| compound | symmetry | theory | highest principal refractive index n_max (633 nm) |
|---|---|---|---|
| AuBiO3 | #57 | r2SCAN with the gap of HSE06, with independent particles | 2.91 |
| Nb7LaO19 | #150 | r2SCAN with the gap of HSE06, with independent particles | 2.41 |
| Au2ZnO4 | #141 | r2SCAN with the gap of HSE06, with independent particles | 2.53 |
| Al2ZnMgSb2Te2 | #4 | r2SCAN with the gap of HSE06, with independent particles | 3.14 |